r2SCAN gives RhLaSiP in P4/nmm, tetragonal a volume of 20.0 Å³ per atom.
PBEsol gives Ga2BaB2S7 in R32, rhombohedral (remark: doubtful) a hole mass (harmonic mean over directions) of 4.036 m_e.